HISS run on Cl occupying the oxygen site in amorphous 1:1:2 In-Ga-Zn oxide, at an O site originally bonded to Zn at 1.98 Å, In at 2.11 Å, Zn at 2.13 Å, In at 2.21 Å, Fermi level at the conduction band minimum, against ½Cl2 and ½O2 (remark: a learned potential made the glass; not checked against measurements; one site in one model) finished: formation energy (charge +1) = 2.25 eV, formation energy (charge -1) = 4.88 eV